Simulation summary

compound; symmetry; system; functional; remark; substitution energy [eV]
GeSiO4; P21/c, no. 14; bismuth substituting for germanium (BiGe), 1 in 8; DFT-PBE; -; 4.78
fcc Ag; -; substitutional cobalt (CoAg), 1 in 27; vdW-DF-cx; doubtful: it includes the strain energy of another functional's geometry; 1.51
Sn2Si3; C2/m, no. 12; phosphorus substituting for tin (PSn) (next to 1 Si and 3 Sn), 1 in 12; DFT-r2SCAN; -; -0.41
In2Ga3AlN6; P3m1, no. 156; phosphorus substituting for nitrogen (PN) (site 6 of 6), 1 in 24; DFT (LDA); doubtful: it includes the strain energy of another functional's geometry; 2.30
BaCaSb4; Pm, no. 6; bismuth substituting for antimony (BiSb) (site 4 of 4), 1 in 16; PW91; doubtful: it includes the strain energy of another functional's geometry; 0.09
TiNbAl6; P4/mmm, no. 123; tin substituting for aluminum (SnAl) (next to 8 Al and 4 Nb), 1 in 24; vdW-DF-C09; doubtful: it includes the strain energy of another functional's geometry; 1.01
BaPtSi3; I4mm, no. 107; strontium substituting for barium (SrBa), 1 in 5; PET-OMAD-S (machine-learned potential); -; -0.17
Cd2SSe; P3m1; Cl substituting for S, 1 in 9; DFT-PBE; -; 0.28
VSiC2; R3m; Fe substituting for V, 1 in 7; PET-OMat-S (machine-learned potential); -; 0.98
GeSb4Te4; P-3m1, no. 164; tin substituting for antimony (SnSb) (6-fold site), 1 in 16; DFT-PBE; -; -0.59
2H-MoS2; P63/mmc, no. 194; bromine substituting for sulfur (BrS), under +0.75% of biaxial strain in the (0001) plane, 1 in 16; vdW-DF-cx; doubtful: it includes the strain energy of another functional's geometry; 1.47
Zr2Ti3; Cm, no. 8; niobium substituting for titanium (NbTi) (site 2 of 6), 1 in 18; DFT-PBEsol; -; 0.16
GaB5P3As3; P3m1, no. 156; lead substituting for boron (PbB) (site 3 of 5), 1 in 15; DFT-r2SCAN; -; 3.46
SnGe3Si2N8; Pm; V substituting for Ge (site 1 of 3), 1 in 6; DFT-PBE; -; -0.99
InGaSeTe; P3m1; Ge substituting for Ga (next to 1 In and 3 Te), 1 in 8; revPBE+D3(BJ); doubtful: it includes the strain energy of another functional's geometry; 1.06
Li3Ag; P63/mmc, no. 194; copper substituting for lithium (CuLi), 1 in 18; DFT-r2SCAN; doubtful: it includes the strain energy of another functional's geometry; 0.25
Ag6InSn; P4/mmm, no. 123; antimony substituting for tin (SbSn), under +3% of biaxial strain in the (001) plane, 1 in 4; DFT-PBEsol; doubtful: it includes the strain energy of another functional's geometry; 0.23
CdHgSTe; R3m, no. 160; phosphorus substituting for sulfur (PS), 1 in 7; DFT (LDA); doubtful: it includes the strain energy of another functional's geometry; 1.21
cubic Laves phase LuAl2; Fd-3m; Ca substituting for Lu, 1 in 8; DFT-PBEsol; -; 0.64
SrB6; Pm-3m, no. 221; lanthanum substituting for strontium (LaSr), 1 in 8; DFT-r2SCAN; -; -0.95
Si2CGe; P3m1, no. 156; gallium substituting for silicon (GaSi) (3-fold site), 1 in 18; DFT-r2SCAN; -; -1.42
Al2InGaP3As; Cm; Zn substituting for Al (next to 2 As and 2 P), 1 in 12; DFT (LDA); doubtful: it includes the strain energy of another functional's geometry; 1.35
Sn3Si5Ge8; Pmm2, no. 25; vanadium substituting for silicon (site 3 of 4), 1 in 10; DFT-PBE; doubtful; 1.68
In2Ga2AlAs5; Cm, no. 8; zinc substituting for indium (ZnIn) (site 1 of 2), 1 in 6; PBE+D3(BJ); doubtful: it includes the strain energy of another functional's geometry; 0.33